IGZO (InGaZnO<sub>4</sub>) (space group P2/m), N replacing O complexed with N replacing O, with its cations ordered, in its lowest form at each charge / DD-r2SCAN (remark: the supercell may bias an open shell's anisotropy; not checked against measurements) / slope of the formation energy with tensile biaxial strain in the (001) plane (charge -1, Fermi level at the valence band top): -70 meV/% / slope of the formation energy with tensile strain under uniaxial stress along [100] (charge -1, Fermi level at the valence band top): -9 meV/%
β-gallium oxide, Ni replacing Ga, in its lowest form at each charge / r2SCAN (remark: the supercell may bias an open shell's anisotropy; not checked against measurements) / slope of the formation energy with tensile biaxial strain in the (001) plane (charge -1, Fermi level at the valence band top): -41 meV/% / slope of the formation energy with tensile strain under uniaxial stress along [100] (charge -1, Fermi level at the valence band top): -12 meV/%
monoclinic HfO2 (space group P21/c), Mg on Hf's site next to a vacancy of O, in its lowest form at each charge / r2SCAN (remark: the supercell may bias an open shell's anisotropy; not checked against measurements) / slope of the formation energy with tensile biaxial strain in the (001) plane (charge -1, Fermi level at the valence band top): -1 meV/% / slope of the formation energy with tensile strain under uniaxial stress along [100] (charge -1, Fermi level at the valence band top): -51 meV/%
corundum (alumina), Rh replacing Al, in its lowest form at each charge / HSE06 (remark: the supercell may bias an open shell's anisotropy; not checked against measurements) / slope of the formation energy with tensile biaxial strain in the (001) plane (charge -1, Fermi level at the valence band top): -319 meV/% / slope of the formation energy with tensile strain under uniaxial stress along [100] (charge -1, Fermi level at the valence band top, minimum over orientations): -139 meV/% / slope of the formation energy with tensile strain under uniaxial stress along [100] (charge -1, Fermi level at the valence band top, maximum over orientations): -83 meV/%
bixbyite In2O3 (space group Ia-3), F on O's site next to N on O's site, in its lowest form at each charge / DD-r2SCAN (remark: the supercell may bias an open shell's anisotropy; not checked against measurements) / slope of the formation energy with tensile biaxial strain in the (001) plane (charge +1, Fermi level at the valence band top, minimum over orientations): -73 meV/% / slope of the formation energy with tensile biaxial strain in the (001) plane (charge +1, Fermi level at the valence band top, maximum over orientations): -29 meV/% / slope of the formation energy with tensile strain under uniaxial stress along [110] (charge +1, Fermi level at the valence band top, minimum over orientations): -52 meV/% / slope of the formation energy with tensile strain under uniaxial stress along [110] (charge +1, Fermi level at the valence band top, maximum over orientations): 2 meV/%
β-Si3N4 (space group P63/m), Cr on Si's site, in its lowest form at each charge / DD-r2SCAN (remark: the supercell may bias an open shell's anisotropy; not checked against measurements) / slope of the formation energy with tensile biaxial strain in the (001) plane (charge -1, Fermi level at the valence band top): -106 meV/% / slope of the formation energy with tensile strain under uniaxial stress along [100] (charge -1, Fermi level at the valence band top, minimum over orientations): -56 meV/% / slope of the formation energy with tensile strain under uniaxial stress along [100] (charge -1, Fermi level at the valence band top, maximum over orientations): -8 meV/%
α-quartz SiO2 (space group P3221), interstitial Ir, in its lowest form at each charge / DD-r2SCAN (remark: the supercell may bias an open shell's anisotropy; not checked against measurements) / slope of the formation energy with tensile biaxial strain in the (001) plane (charge 0): -96 meV/% / slope of the formation energy with tensile strain under uniaxial stress along [100] (charge 0, minimum over orientations): -55 meV/% / slope of the formation energy with tensile strain under uniaxial stress along [100] (charge 0, maximum over orientations): -31 meV/%
rutile germanium dioxide (space group P4<sub>2</sub>/mnm), Ru replacing Ge, in its lowest form at each charge / DD-r2SCAN (remark: the supercell may bias an open shell's anisotropy; not checked against measurements) / slope of the formation energy with tensile biaxial strain in the (001) plane (charge -1, Fermi level at the valence band top): -90 meV/% / slope of the formation energy with tensile strain under uniaxial stress along [100] (charge -1, Fermi level at the valence band top): -24 meV/%
Si2N2O (space group Cmc21), Fe on Si's site, in its lowest form at each charge / HSE06 (remark: the supercell may bias an open shell's anisotropy; not checked against measurements) / slope of the formation energy with tensile biaxial strain in the (001) plane (charge 0): -108 meV/% / slope of the formation energy with tensile strain under uniaxial stress along [100] (charge 0): -47 meV/%
A-type lanthanum oxide, Al replacing La, in its lowest form at each charge / DD-r2SCAN (remark: the supercell may bias an open shell's anisotropy; unreliable, as a carrier is only weakly bound; not checked against measurements) / slope of the formation energy with tensile biaxial strain in the (001) plane (charge -1, Fermi level at the valence band top): 167 meV/% / slope of the formation energy with tensile strain under uniaxial stress along [100] (charge -1, Fermi level at the valence band top, minimum over orientations): 20 meV/% / slope of the formation energy with tensile strain under uniaxial stress along [100] (charge -1, Fermi level at the valence band top, maximum over orientations): 38 meV/%
HfZrO4 (space group Pc), Mg on Hf's site next to N on O's site, an ordered alloy, in its lowest form at each charge / HSE06 (remark: the supercell may bias an open shell's anisotropy; not checked against measurements) / slope of the formation energy with tensile biaxial strain in the (001) plane (charge +2, Fermi level at the valence band top): -58 meV/% / slope of the formation energy with tensile strain under uniaxial stress along [100] (charge +2, Fermi level at the valence band top): -17 meV/%
MgO (space group Fm-3m), Na on Mg's site, in its lowest form at each charge / HSEsol (remark: the supercell may bias an open shell's anisotropy; not checked against measurements) / slope of the formation energy with tensile biaxial strain in the (001) plane (charge 0): -77 meV/% / slope of the formation energy with tensile strain under uniaxial stress along [110] (charge 0, minimum over orientations): -51 meV/% / slope of the formation energy with tensile strain under uniaxial stress along [110] (charge 0, maximum over orientations): -20 meV/%
rhombohedral lanthanum aluminate (space group R-3c), N replacing O, in its lowest form at each charge / DD-r2SCAN (remark: rough, as the host's stress is far from linear; the supercell may bias an open shell's anisotropy; not checked against measurements) / slope of the formation energy with tensile biaxial strain in the (001) plane (charge 0): -55 meV/% / slope of the formation energy with tensile strain under uniaxial stress along [100] (charge 0, minimum over orientations): -56 meV/% / slope of the formation energy with tensile strain under uniaxial stress along [100] (charge 0, maximum over orientations): 18 meV/%
zircon-type hafnium silicate, P replacing Si complexed with a Si vacancy, in its lowest form at each charge / r2SCAN (remark: the supercell may bias an open shell's anisotropy; not checked against measurements) / slope of the formation energy with tensile biaxial strain in the (001) plane (charge 0): -103 meV/% / slope of the formation energy with tensile strain under uniaxial stress along [100] (charge 0, minimum over orientations): -55 meV/% / slope of the formation energy with tensile strain under uniaxial stress along [100] (charge 0, maximum over orientations): -43 meV/%
monoclinic zirconia, Si replacing Zr, in its lowest form at each charge / r2SCAN (remark: the supercell may bias an open shell's anisotropy; not checked against measurements) / slope of the formation energy with tensile biaxial strain in the (001) plane (charge +1, Fermi level at the valence band top): 203 meV/% / slope of the formation energy with tensile strain under uniaxial stress along [100] (charge +1, Fermi level at the valence band top): -54 meV/%